Simulation summary

Li4Co5O10 [R-3m] was studied in r2SCAN, where its theoretical band gap equals 0.00 eV.